Simulation summary

Formula & Case & Method & Remark & Result \\
\hline
amorphous phase of SnO₂ & reaction Sn-O + CH3OH → Sn-OCH3 + H-O of one molecule with one Sn-O bond, one 2.09 Å bond screened for low product energy, nearest neighbours 6 O for the attacked Sn and 3 Sn for the leaving O, whose remaining bonds lie 106° and 124° from this one & rev-vdW-DF2 on r2SCAN+rVV10 geometries & the same calculation in r2SCAN+rVV10 missed its lab check on reaction energies; a learned potential made the glass; other bonds change too; the search is unsure in glasses with a metal & overall reaction energy from the free gas molecule and guest-free glass to the product (negative if downhill) 0.65 eV \\
reaction Al(CH3)* + H* → Al* + CH4* on Al/Cu-terminated η2-CuAl(001) (axes b < c < a) & - & rev-vdW-DF2 & this method puts whole depositions too far uphill & reaction energy E_rxn, non-interacting separate adsorbates -0.07 eV \\
reaction Ta(NH3)Cp(CO)4* → TaCp(CO)4* + NH3* on N-terminated ε-TaN(10-11) & - & r2SCAN+rVV10//rev-vdW-DF2 & this method puts whole depositions too far uphill & reaction energy E_rxn, non-interacting separate adsorbates -1.18 eV \\
the reaction Ni(EtCp)2* → Ni(cyclo[C(CHCH3)CHCHCHCH])(EtCp)* + H* on Ni/Si-terminated NiSi(111) precovered with 1.3 (EtCp) per nm² & 1.54 nm² cell & optB88-vdW//rev-vdW-DF2 & this method puts whole depositions too far uphill & reaction energy E_rxn, non-interacting separate adsorbates -1.09 eV \\
pristine Pt(111) surface & reaction GeH4 → GeH3* + H* (dissociative adsorption), surface supercell of 1.07 nm² & rev-vdW-DF2//r2SCAN+rVV10 & not checked against measurements; its electronic state is in doubt; other bonds change too & energy of reaction, from isolated reactants to product -2.41 eV \\
Mo(CO)₂(ads) → Mo(CO)(ads) + CO(ads) on C-covered Mo(110), initial C coverage 11.6 atoms nm⁻² & A = 1.12 nm² & optB88-vdW//rev-vdW-DF2 & this method puts whole depositions too far uphill; the surface itself rearranges; the layer rearranges into a lower form than its reference; the layer has a lower arrangement that the search missed; the search may have missed a lower arrangement of the layer; may include a further rebuilding of the surface & reaction energy E_rxn, non-interacting separate adsorbates 0.51 eV \\
step SiIOH* → OH* + SiI* on the tetragonal polymorph of MoSi₂, (110) facet, Mo/Si-terminated & - & RPBE//rev-vdW-DF2 & not checked against measurements & reaction energy E_rxn, non-interacting separate adsorbates 0.33 eV \\
fluorinated silicate glass (SiOF) containing 7 at.% F (Si₃₆F₈O₆₈ cell) & reaction Si-O + HBr → Si-Br + H-O of one molecule with one Si-O bond, at one 1.59 Å bond picked as typical, with the attacked Si bonded to 1 F and 3 O, and the leaving O to 2 Si at an angle of 153° to the bond & r2SCAN+rVV10 & this method missed its lab check on reaction energies; the glass is a bond-switching model; the attacked bond doesn't fully break & overall reaction energy from the free gas molecule and guest-free glass to the product (negative if downhill) 1.15 eV \\
reaction AlH2(Cp)* → AlH(Cp)* + H* on Al/Cu-terminated θ-CuAl2(101) & - & RPBE//rev-vdW-DF2 & this method puts whole depositions too far uphill & reaction energy E_rxn, non-interacting separate adsorbates -0.58 eV \\
bare Si(001) slab with 2×1 surface periodicity & reaction H2O(g) → OH* + H* (dissociative adsorption) at facing atoms of two dimer rows (bare Si and bare Si), simulation cell of area 2.36 nm² & HSE06-D3(BJ)//r2SCAN+rVV10 & not checked against measurements; a state with two lone dangling bonds may have a lower, spin-polarized form & reaction energy ΔEr with respect to the isolated reactants -2.33 eV \\
reaction COH* → OH* + C* on Al-terminated D023-ZrAl3(110) & - & RPBE//rev-vdW-DF2 & not checked against measurements & reaction energy E_rxn, non-interacting separate adsorbates -1.98 eV \\
Al(CH₃)₃* → Al(CH₃)₂* + CH₃* on the (110) face of IrAl, Al/Ir-terminated, with 9.8 F nm⁻² preadsorbed & A = 1.02 nm² & rev-vdW-DF2 & this method puts whole depositions too far uphill; the surface itself rearranges; the layer rearranges into a higher form than its reference, and a lower one may exist; an adsorbed state may be short-lived; it may split as it lands; the layer has a lower arrangement that the search missed; the search may have missed a lower arrangement of the layer; may include a further rebuilding of the surface & reaction energy E_rxn, non-interacting separate adsorbates -0.54 eV \\
hydroxylated (101) surface of α-cristobalite SiO₂ with 4.9 single silanol groups nm⁻² & etch step (*NH)2(*O)SiF + HF(g) + NH3(g) → (*NH)(*O)SiF2···*NH2 + NH3(g) (HF adding across the Si-N back bond, with NH3 as the proton's relay; NH in place of two of the site's O neighbours), cell area 1.63 nm² & rev-vdW-DF2//r2SCAN+rVV10 & not checked against measurements & ΔEr from isolated reactants to desorbed products -0.41 eV; reaction energy from the separated reactants to the adsorbed products, before desorption -0.97 eV; desorption energy of the gaseous reaction product 0.56 eV \\
amorphous phase of WO₃ & reaction W-O + HBr → W-Br + H-O of one molecule with one W-O bond, one bond chosen as representative, 1.91 Å long, coordination 5 O at the attacked W and 2 W at the leaving O, angle at that O 108° & rev-vdW-DF2 on r2SCAN+rVV10 geometries & the same calculation in r2SCAN+rVV10 missed its lab check on reaction energies; a learned potential made the glass; its cells are open ones, with large voids; the search is unsure in glasses with a metal; the attacked bond doesn't fully break & overall reaction energy from the free gas molecule and guest-free glass to the product (negative if downhill) -0.33 eV \\
reaction Mo(Cp)* → Mo* + (Cp)* on Si-terminated Mo5Si3(110) & - & rev-vdW-DF2 & this method puts whole depositions too far uphill & reaction energy E_rxn, non-interacting separate adsorbates 2.59 eV \\
hydroxylated bixbyite In₂O₃(111) (3.4 bridging OH nm⁻²) & reaction O-H* + O-In(NMe2)2* → (O)2In(NMe2)* + HNMe2 (later ligand exchange; following O-H* + In(NMe2)3 → O-In(NMe2)2* + HNMe2; the grafted In is bonded to two O of the surface), surface supercell of 1.78 nm² & rev-vdW-DF2//r2SCAN+rVV10 & not checked against measurements; other bonds change too & reaction energy with products at infinite separation 1.87 eV; energy cost of desorbing the gaseous product from the surface 1.93 eV \\